Simulation summary

The (11-20) surface of HgZnSSe (R3m) (16.3 Å film) was studied in Stillinger-Weber (force field), where its surface energy equals 0.79 J/m².
A nanosheet of SnGeS2 (Pmc2_1) (number of layers: 1) was studied in r2SCAN+rVV10 (remark: doubtful), where its ionization energy equals 5.27 eV.
Within HSE06@PBE, CsTlSnF6 (P3m1) is found to have a calculated widest gap near the Fermi level of 6.309 eV and a calculated gap between filled and empty levels of 6.309 eV.
Neutral V(I) (site 2 of 4) in Cs3La3Si2I4 (Cc) (24-atom simulation cell) was studied in PBE, where its mean outward shift of the defect site's first shell of neighbours equals -0.023 Å and its largest shift of a host atom equals 0.256 Å.